Calculated properties

## TaNb2WS8 (P-6m2), neutral S vacancy (site 3 of 4), 48-atom cell
HSE06+D3(BJ) results
electronic density of states near the Fermi level (within about 0.4 eV): 0.347 states/eV per atom

## Ag3 Pt1 (Pm-3m, No. 221), Au substitutional on Ag, 1 in 24
r2SCAN meta-GGA results
electronic density of states near the Fermi level (within about 0.4 eV): 0.295 states/eV per atom

## Au1 Ca1 Ge1 Y1 (F-43m, No. 216), Ga substitutional on Ge, 1 in 8
r2SCAN+SOC results
electronic density of states near the Fermi level (within about 0.4 eV): 0.287 states/eV per atom

## N1 Nb1 Ta1 Zr1 (P4mm, No. 99)
MS-PBEl results
electronic density of states near the Fermi level (within about 0.4 eV): 0.690 states/eV per atom

## Ag1 Cl6 Pd1 Tl2 (Fm-3m, No. 225), neutral antisite Tl on the Ag sublattice, 40-atom cell
HSE06 hybrid DFT results
electronic density of states near the Fermi level (within about 0.4 eV): 0.213 states/eV per atom

## As4 La2 Ni3 Pt1 (C222, No. 21)
HSE06 hybrid DFT results
electronic density of states near the Fermi level (within about 0.4 eV): 0.342 states/eV per atom

## Ni2 Ti2 Zn3 (R-3m, No. 166), Pt substitutional on Ni, 1 in 8
HSE06 hybrid DFT results
electronic density of states near the Fermi level (within about 0.4 eV): 0.354 states/eV per atom

## Ca1 Ga4 Ti2 (I4/mmm, No. 139)
DFT (PBEsol) results
electronic density of states near the Fermi level (within about 0.4 eV): 0.727 states/eV per atom
GH: 54.00 GPa
Hill-averaged Young's modulus: 134.9 GPa
C11: 148.6 GPa
C12: 69.13 GPa
C13: 66.20 GPa